First-principles data

| compound | symmetry | case | method | result |
|---|---|---|---|---|
| tetragonal Ca₄RuRh₂H₁₂ | I4/mmm, No. 139 | - | r²SCAN | atomic volume 10 Å3/atom |
| ScIr5P | P4/mmm | - | r²SCAN | calculated E_g 0.0 eV |
| orthorhombic Ta₄Ni₃H | Amm2, No. 38 | - | r²SCAN | magnetic moment 0.0 μB per atom |
| AgSnTeI | P3m1 | - | r²SCAN | formation energy -0.3 eV per atom |
| cubic Ba₂NbMoO₆ | Fm-3m, No. 225 | no spin | r²SCAN | formation energy -2.9 eV per atom |
| BaCa(BO3)F | P-62m | - | HSE06 | calculated E_g 4.7 eV |
| hexagonal Nb₂PdAl₃ | P6₃/mmc, No. 194 | - | r2SCAN+rVV10, from the optical spectrum | conduction-electron plasma energy 2.96 eV |
| Cs2GaBrF4 | P4/mmm | - | r2SCAN+rVV10 | volumetric mass density 4.94 g/cc; energy relative to competing phases 8 meV per atom; cohesive energy 4.01 eV per atom |
| rhombohedral Ca₂TaNbN₄ | R-3m, No. 166 | - | r2SCAN+rVV10, from the optical spectrum | conduction-electron plasma energy 5.01 eV |
| RaGeO3 | C2/c | gap: G0W0 | the Bethe-Salpeter equation (on r2SCAN's bands, from G0W0's gap) | calculated E_opt (lowest bright exciton, QP gap from G0W0) 5.68 eV |
| rhombohedral magnesium zirconium trioxide | R-3, No. 148 | - | HSE06 | calculated smallest direct band-gap energy E_g,dir 6.25 eV |
| orthorhombic cesium diiodobromide | Pnma, No. 62 | - | r2SCAN+rVV10 | volumetric mass density 4.55 g/cc; energy relative to competing phases -16 meV per atom; cohesive energy 2.35 eV per atom |
| tetragonal SrCaPb₂S₄ | P4/nmm, No. 129 | - | r²SCAN | conduction-band density of states effective mass 1.10 m0; electron effective mass in the lightest direction 0.17 m0; maximum directional electron effective mass 11.09 m0; interband spacing to the next-higher band at the electron band edge 0.15 eV; DOS effective mass m_d* for holes 1.19 m0; lowest hole effective mass in any crystal direction 0.18 m0 |
| Ca4Ni3C5 | C2/m | - | r2SCAN+rVV10 | atomic volume 15 Å3/atom |
| alpha-ZrNCl | Pmmn | - | Boltzmann equation in r2SCAN+rVV10 | Tr(κ_L)/3 at room temperature from DFT (r2SCAN) and the Boltzmann transport equation 11.30 W m-1 K-1 |
| trigonal KAl(SeO₄)₂ | P-3, No. 147 | - | r²SCAN | volumetric mass density 3.44 g/cc; energy relative to competing phases -40 meV per atom; cohesive energy 4.18 eV per atom |